| Compound | Case | Functional | Remark | As-Si distance at the transition state (a bond that the reaction forms) [Å] | H-Si distance at the transition state (a bond that the reaction forms) [Å] | As-H distance at the transition state (a bond that the reaction breaks) [Å] | Lower bound on the transition state's imaginary frequency [cm-1] |
|---|---|---|---|---|---|---|---|
| clean Si0.5Ge0.5(001)-(2×1) | reaction AsH3(g) → AsH2* + H* (dissociative adsorption) at the two atoms of one dimer (bare Si and bare Si), 2.46 nm² cell | r2SCAN+rVV10 | one random arrangement of the alloy | 2.41 | 2.15 | 1.63 | 834 |